When KCdUTe3 [#11] is calculated with r²SCAN+rVV10, the mean Bader basin volume (K) is 22.9 Å³, the mean Bader basin volume (Cd) is 22.2 Å³, the mean Bader basin volume (U) is 24.5 Å³ and the mean Bader basin volume (Te) is 48.1 Å³.
We ran DFT (r2SCAN) on V2MoCr3 [#65] and found that its field gradient Vzz (V) is -0.23 ×10²¹ V/m², its field gradient's asymmetry (V) is 0.34, its quadrupole coupling size (V) is 0.285 MHz, its highest NQR line (V) is 0.060 MHz, its field gradient Vzz (Mo) is 0.53 ×10²¹ V/m² and its field gradient's asymmetry (Mo) is 0.45.
When C3H11N11O3 [#2] is calculated with r²SCAN+rVV10, the energy above hull is 435 meV/atom, the cohesive energy is 3.98 eV/atom and the density is 1.65 g/cm³.
We ran r²SCAN+rVV10 on Fr3BrF2 [#71] and found that its distance to the next valence band is 0.03 eV.